Ga₅IrSc₃ (space group P6̄2m) was studied in DFT (PBEsol), where its bulk modulus equals 111 GPa.
AuPtCa₂ (space group P2₁/m) was studied in SevenNet-l3i5 (machine-learned potential) (remark: without LO-TO splitting), where its highest zone-center phonon equals 184 cm-1.
AlTlPo₂ (101) (space group I4/mcm) (5.4 Å thin film) was studied in DFT-LDA, where its electron affinity equals 3.62 eV.
The (11-20) surface of Ni2Ag2In5Bi (space group P3m1) (4.5 Å film) was studied in HISS, where its work function equals 4.14 eV.
FePt4Pd4 (space group I4/mmm) was studied in DFT (PBEsol), where its density of states within about 0.4 eV of the Fermi level equals 1.111 states/eV per atom, its spin polarisation near the Fermi level equals -8.37 % and its largest spin moment on one atom equals 3.214 μB.
Within HSE06 hybrid DFT, a neutral S interstitial in Zr3S (space group P1) (32-atom cell) is found to have a density of states within about 0.4 eV of the Fermi level of 0.566 states/eV per atom.
Within r2SCAN meta-GGA, trirutile V₂WO₆ (001) (17.2 Å thin film) (remark: doubtful: the cells may differ in a second way, such as a distortion that only some of them made, so their differences needn't come from the stated change) is found to have a spin polarisation near the Fermi level of 97.79 %.
Within r2SCAN+SOC, a neutral vacancy on the Sc sublattice (11-fold site) in Pd₂Sc₅As (space group Fmmm) (periodic cell with 32 atoms) is found to have a density of states within about 0.4 eV of the Fermi level of 0.858 states/eV per atom.
The (110) surface of K2Pd3Te4 (space group Fmmm) (11.4 Å film) was studied in HSE06 hybrid DFT, where its work function equals 4.40 eV.
D022 titanium trialuminide was studied in r2SCAN meta-GGA, where its density of states within about 0.4 eV of the Fermi level equals 0.420 states/eV per atom.
A neutral vacancy on the Sc sublattice (site 4 of 4) in Al₂InSc₄N₇ (space group Cm) (periodic cell with 42 atoms) was studied in DFT-LDA (remark: doubtful: the moment doesn't fit the electron count, so bands are partly filled on this k-mesh), where its net spin moment of the cell equals 0.593 μB and its largest spin moment on one atom equals 0.147 μB.
The (110) surface of Heusler HfPd2Sn (space group Fm-3m) (4.6 Å film) was studied in r2SCAN meta-GGA, where its density of states within about 0.2 eV of the Fermi level equals 0.648 states/eV per atom.
Within DFT (PBEsol), K2Pd3Se4 (space group Fmmm) is found to have a volume of 24.9 Å³/atom.
Neutral P on the Bi site in Bi₂Sc₂La₂P (space group I4/mmm) (35-atom cell, μ_i = μ_i(pure element)) was studied in DFT-LDA (remark: doubtful: it includes the strain energy of another functional's geometry), where its formation energy equals 0.46 eV.
Cr substituting for Cu in delafossite CuGaO2 (space group R-3m) (14.3% Cr) was studied in DFT (PBEsol), where its net spin moment of the cell equals 4.969 μB and its largest spin moment on one atom equals 3.248 μB.
Within r2SCAN meta-GGA, a neutral vacancy on the Sc sublattice (site 1 of 3) in ZrSc₃O₆ (space group P2₁/m) (40-atom cell, μ_i = μ_i(pure element)) is found to have a formation energy of 3.56 eV.
Within WC, substitutional P on the N site in AlZr₄N₂ (space group Cmcm) (with 25% phosphorus) is found to have a density of states within about 0.4 eV of the Fermi level of 0.434 states/eV per atom.
The (10-11) surface of MgNi6Ge6 (space group P6/mmm) (11.4 Å film) was studied in HISS, where its density of states within about 0.2 eV of the Fermi level equals 0.266 states/eV per atom.
Within DFT (PBEsol), the (100) surface of ScTaO4 (space group Pmn21) (5.9 Å film) is found to have an electron affinity of 2.77 eV.
CsCrI₃ (cesium chromium triiodide) (space group Pbcn) was studied in HSE06 hybrid DFT (remark: doubtful), where its calculated widest gap near the Fermi level equals 1.512 eV.
Within DFT (PBEsol), Al₂Co₃Mo (101) (space group P4/mmm) (10.5 Å thin film) is found to have a work function of 4.24 eV.
Within DFT (PBEsol), a neutral La-on-Pt antisite (next to 2 Zn) in La3Pt4Zn4 (space group C2/m) (33-atom cell, from the pure elements) is found to have a formation energy of 2.95 eV.
Ni₂Ti₄P₃ (space group Amm2) was studied in r2SCAN meta-GGA, where its density of states within about 0.2 eV of the Fermi level equals 0.514 states/eV per atom.
A neutral vacancy on the O sublattice in CoCNO₂H₅Cl₂ (space group C2/c) (periodic cell with 48 atoms) was studied in r2SCAN+rVV10, where its net spin moment of the cell equals 10 μB and its largest spin moment on one atom equals 2.607 μB.
Within DFT-LDA, a neutral vacancy on the O sublattice (next to 3 Bi and 1 Pb) in BiPbO₂F (space group P2₁/m) (periodic cell with 30 atoms) is found to have a calculated widest gap near the Fermi level of 0.963 eV and a calculated gap between filled and empty levels of 0.963 eV.
Substitutional Si on the Cr site in C11b AlCr₂ (1-in-18 replacement) was studied in HSE06 hybrid DFT, where its substitution energy equals -0.77 eV.
Within PBEsol+DMFT, Ga₂Co₂Sr (space group P4/nmm) is found to have a calculated band gap of 0.00 eV.
ZnCuOS (space group P3m1) was studied in MACE-MPA-0 (machine-learned potential) (remark: without LO-TO splitting), where its highest zone-center phonon equals 371 cm-1.
Within r2SCAN meta-GGA, CdK₂SbH (space group P2₁/m) is found to have an electron effective mass of 0.28 m_e.
The (100) surface of Ag3Al (space group C2/m) (4.0 Å film) was studied in r2SCAN+SOC, where its calculated band gap equals 0.00 eV.
Substitutional Zn on the Li site (site 2 of 3) in Li₃NbO₄ (lithium orthoniobate) (space group P2/c) (1-in-12 replacement) was studied in HSE06 hybrid DFT, where its lattice constant a equals 5.097 Å, its lattice constant b equals 6.093 Å, its lattice constant c equals 5.100 Å, its mean distance from the doped site to its 6 nearest neighbours equals 2.129 Å and its change in volume per atom equals 1.929 %.
Within DFT (PBEsol), a neutral Sn vacancy in MgCu2SnSe4 (space group I-42m) (32-atom cell) (remark: doubtful: the moment doesn't fit the electron count, so bands are partly filled on this k-mesh) is found to have a calculated gap between filled and empty levels of 0.000 eV.